First-principles data

Within scalar-relativistic r2SCAN, an isolated pair of neutral Ne and Si atoms (lowest electronic state found, the interaction energy over the bare nuclei's repulsion) (remark: not checked against measurements) is found to have a screening function Φ(R = 0.1 Å) of 0.520, a screening function Φ(R = 0.125 Å) of 0.456, a screening function Φ(R = 0.15 Å) of 0.405, a screening function Φ(R = 0.2 Å) of 0.323, a screening function Φ(R = 0.25 Å) of 0.256 and a screening function Φ(R = 0.3 Å) of 0.204.
an isolated system of one neutral chromium atom and one neutral copper atom (pair potential normalized to the Coulomb repulsion of the bare nuclei, lowest electronic state obtained) was studied in scalar-relativistic r2SCAN (remark: not checked against measurements), where its screening function Φ(R = 0.25 Å) equals 0.189, its screening function Φ(R = 0.3 Å) equals 0.146, its screening function Φ(R = 0.35 Å) equals 0.116, its screening function Φ(R = 0.4 Å) equals 0.0944, its screening function Φ(R = 0.45 Å) equals 0.0739 and its screening function Φ(R = 0.5 Å) equals 0.0574.
Within scalar-relativistic r2SCAN, an isolated system of one neutral vanadium atom and one neutral cobalt atom (pair potential normalized to the Coulomb repulsion of the bare nuclei, lowest electronic state obtained) (remark: not checked against measurements) is found to have a screening function Φ(R = 0.2 Å) of 0.255, a screening function Φ(R = 0.25 Å) of 0.194, a screening function Φ(R = 0.3 Å) of 0.149, a screening function Φ(R = 0.35 Å) of 0.117, a screening function Φ(R = 0.4 Å) of 0.0946 and a screening function Φ(R = 0.45 Å) of 0.0772.
an isolated system of one neutral krypton atom and one neutral xenon atom (pair potential normalized to the Coulomb repulsion of the bare nuclei, lowest electronic state obtained) was studied in scalar-relativistic r2SCAN (remark: this method missed its lab check on noble gases' repulsion below 80 eV), where its screening function Φ(R = 1.3 Å) equals 0.00426, its screening function Φ(R = 1.4 Å) equals 0.00333, its screening function Φ(R = 1.5 Å) equals 0.00262, its screening function Φ(R = 1.6 Å) equals 0.00210, its screening function Φ(R = 1.8 Å) equals 0.00136 and its screening function Φ(R = 2 Å) equals 0.000869.